Calculated properties

SrCa3Pb6Ga2 (R3m, #160) was studied in r²SCAN (remark: doubtful), where its density of states within about 0.4 eV of the Fermi energy equals 0.468 states/eV per atom.

Within GGA-PBEsol, Zr6Ti4CuAg (I4/mmm, #139) is found to have a density of states within about 0.4 eV of the Fermi energy of 1.132 states/eV per atom, a Voigt–Reuss–Hill shear modulus of 38.99 GPa, a Young's modulus (Voigt–Reuss–Hill average) of 104.5 GPa, a highest Γ-point phonon frequency of the simulation cell of 229.8 cm^-1, an energy relative to the composition-weighted average of Zr3Ti2Ag and Zr3Ti2Cu in their P4/mmm forms of 13.10 meV/atom and a Poisson's ratio (Voigt–Reuss–Hill average) of 0.341.

In3GaAs2NSb (Cm, #8) was studied in r²SCAN, where its density of states within about 0.4 eV of the Fermi energy equals 0.174 states/eV per atom.

Cu2GeS3 (P31m, #157) was studied in HSE, where its density of states within about 0.4 eV of the Fermi energy equals 0.142 states/eV per atom.

TaW2N3 (R32, #155) was studied in SOGGA, where its density of states within about 0.4 eV of the Fermi energy equals 0.439 states/eV per atom, its Voigt–Reuss–Hill shear modulus equals 209.9 GPa, its Young's modulus (Voigt–Reuss–Hill average) equals 535.9 GPa, its highest Γ-point phonon frequency of the simulation cell equals 565.3 cm^-1, its energy relative to the composition-weighted average of WN and TaN in their P-6m2 forms equals -4.333 meV/atom and its Poisson's ratio (Voigt–Reuss–Hill average) equals 0.276.

IrPt2 (C2/m) was studied in HISS, where its density of states within about 0.4 eV of the Fermi energy equals 0.873 states/eV per atom.

Within BLYP, Mo4Ir3Rh (I4/mmm, #139) is found to have a density of states within about 0.4 eV of the Fermi energy of 0.650 states/eV per atom.

Within WC, Y4Ir2AgAuC2 (I4/mmm, #139) is found to have a density of states within about 0.4 eV of the Fermi energy of 0.370 states/eV per atom.

Within AM05, HfZrAl (Pm) is found to have a density of states within about 0.4 eV of the Fermi energy of 0.787 states/eV per atom.

V4SiS8 (F-43m, #216) was studied in rMS-RPBEl, where its density of states within about 0.4 eV of the Fermi energy equals 0.275 states/eV per atom, its spin polarisation near the Fermi level equals -66.09 % and its largest atomic spin magnetic moment equals 1.010 μB.

TiAuInGa (Pmmm, #47) was studied in SOGGA11, where its density of states within about 0.4 eV of the Fermi energy equals 0.545 states/eV per atom and its highest Γ-point phonon frequency of the simulation cell equals 226.5 cm^-1.

LaZnGa (Imm2, #44) was studied in N12, where its density of states within about 0.4 eV of the Fermi energy equals 0.631 states/eV per atom.

Within LDA, CrTiHfN3 (Imm2, #44) is found to have a density of states within about 0.4 eV of the Fermi energy of 0.425 states/eV per atom, a spin polarisation near the Fermi level of -10.37 % and a largest atomic spin magnetic moment of 2.137 μB.

Within LDA, AuAg (Pmma, #51) is found to have a density of states within about 0.4 eV of the Fermi energy of 0.292 states/eV per atom.

Within vdW-DF2, Nb3MoW2Ru3Ni3 (P-1, #2) is found to have a density of states within about 0.4 eV of the Fermi energy of 0.781 states/eV per atom.

Within HSE, W3TaGeSi7 (P4mm, #99) is found to have a density of states within about 0.4 eV of the Fermi energy of 0.144 states/eV per atom.

Within GGA-PBEsol, NiAs-type TiS is found to have a density of states within about 0.4 eV of the Fermi energy of 0.550 states/eV per atom.

Zr8Co2NiPt (P422, #89) was studied in HSE03, where its density of states within about 0.4 eV of the Fermi energy equals 0.956 states/eV per atom.

Within optB88-vdW, ZrSnPt3Se10 (P3m1, #156) (P = 6 GPa) is found to have a density of states within about 0.4 eV of the Fermi energy of 0.208 states/eV per atom.

Within LDA, Hf3V3C2N4 (P3m1, #156) is found to have a density of states within about 0.4 eV of the Fermi energy of 0.545 states/eV per atom.

Within HISS, Y6Zn3AlGa2 (Immm, #71) (+3.6% axial strain in the [001] direction) is found to have a density of states within about 0.4 eV of the Fermi energy of 0.465 states/eV per atom, an energy difference ΔE with respect to the unstrained lattice of 10.88 meV/atom and a uniaxial normal stress (compression negative) of 4.133 GPa.

Within HSE, V6Mo3MnCr2 (Cmmm) is found to have a density of states within about 0.4 eV of the Fermi energy of 0.586 states/eV per atom.

Within GGA-PBEsol, La4ZrPb3O4 (I4mm, #107) is found to have a density of states within about 0.4 eV of the Fermi energy of 0.443 states/eV per atom.

Within BEEF-vdW, RuNiP (F-43m) is found to have a density of states within about 0.4 eV of the Fermi energy of 0.562 states/eV per atom.

Within GGA-PBEsol, Mn6SSe2Te3 (Pm, #6) (remark: not the ground state) is found to have a density of states within about 0.4 eV of the Fermi energy of 0.604 states/eV per atom, a spin polarisation near the Fermi level of -43.44 %, a Voigt–Reuss–Hill shear modulus of 11.06 GPa, a Young's modulus (Voigt–Reuss–Hill average) of 29.83 GPa, a largest atomic spin magnetic moment of 4.314 μB and a Poisson's ratio (Voigt–Reuss–Hill average) of 0.349.

Within r2SCAN+SOC, Sn5GeSi3C3 (Cm, #8) (under biaxial strain of +2% in the (010) plane, other dimensions fixed) is found to have a density of states within about 0.4 eV of the Fermi energy of 0.097 states/eV per atom.

NiPt2B3 (C2/m, #12) was studied in r2SCAN+rVV10, where its density of states within about 0.4 eV of the Fermi energy equals 0.244 states/eV per atom and its energy relative to the composition-weighted average of PtB and NiB in their R-3m forms equals -7.621 meV/atom.

LaRh2NiB (P4/mmm, #123) was studied in HSE, where its density of states within about 0.4 eV of the Fermi energy equals 0.161 states/eV per atom and its highest Γ-point phonon frequency of the simulation cell equals 599.0 cm^-1.

Co2VSi3 (P-4m2, #115) was studied in HSEsol, where its density of states within about 0.4 eV of the Fermi energy equals 0.319 states/eV per atom.

Within LDA, Y2MnZnC (P4/mmm, #123) is found to have a density of states within about 0.4 eV of the Fermi energy of 0.912 states/eV per atom and a largest atomic spin magnetic moment of 0.000 μB.

In3SbSe2 (Fmmm) was studied in WC, where its density of states within about 0.4 eV of the Fermi energy equals 0.341 states/eV per atom.

Ga4Al3N4As3 (R3m, #160) was studied in GGA-PBEsol, where its density of states within about 0.4 eV of the Fermi energy equals 0.144 states/eV per atom.